{"formula": "BiNa₂IO₆", "sg": "Fm3̄m", "xc": "DFT-PBEsol", "remark": "doubtful: two programs disagree under PBEsol", "directionally averaged hole effective mass (harmonic mean) [m0]": 0.587}
{"formula": "Cu₂ZnSrAs₂", "sg": "P3̄m1", "xc": "DFT-HSE06", "cell volume per atom [Å^3/atom]": 18.6}
{"formula": "MgPb₂S₂Se", "sg": "I4/mmm", "xc": "PET-MAD-S 1.6 (machine-learned potential)", "Voigt–Reuss–Hill shear modulus [GPa]": 16.83, "VRH-averaged elastic modulus E [GPa]": 45.37, "C11 [GPa]": 90.19, "C12 [GPa]": 47.42, "C13 [GPa]": 20.34, "C33 [GPa]": 92.40}
{"formula": "Mg₄SSe₂Te", "sg": "Pmm2", "xc": "MACE-MPA-0+D3(BJ) (machine-learned potential)", "lowest optical-branch frequency at the BZ center (negative for an imaginary mode) [1/cm]": 46.15}
{"formula": "Ba2PdPtH8", "sg": "C2/m", "xc": "DFT-r2SCAN", "cell volume per atom [Å^3/atom]": 14.3}
{"formula": "ZnCrF6", "sg": "R-3", "case": "+1.2% uniaxial strain along [0001]", "xc": "DFT-PBEsol", "max. atomic spin moment m_s [μ_B]": 1.713, "E_strain [meV atom⁻¹]": 0.356, "longitudinal stress in uniaxial tension (+) or compression (−) [GPa]": 0.807}
{"formula": "potassium fluoroselenite (KSeO₂F)", "sg": "P2₁/m", "case": "+1.6% uniaxial strain along [100]", "xc": "DFT-HSE06", "cell length a [Å]": 4.608, "b-axis lattice constant [Å]": 6.082, "c-axis length [Å]": 7.370, "ρ [g/cm³]": 2.871, "mean distance to the closest neighbouring atom [Å]": 1.928, "shortest Se–neighbor distance in the first coordination shell [Å]": 1.633}
{"formula": "ordered CaS₀.₂₅Se₀.₇₅", "sg": "Cmmm", "case": "-2.4% biaxial strain in the (001) plane", "xc": "DFT-HSE06", "calculated smallest direct gap [eV]": 2.885}